Simulation summary

Q: What does r²SCAN give for an O atom (bonded to 1 In, 1 Ga and 1 Zn at 1.83 to 2.12 Å) in amorphous InGaZnO4 (cooled at 3 K/ps) (defect-free, quenched sample 2) (remark: such values missed their lab check; a learned potential made the glass)?
A: The ¹⁷O quadrupole coupling C_Q (eQV_zz/h) is 3.50 MHz and the EFG tensor asymmetry is 0.37.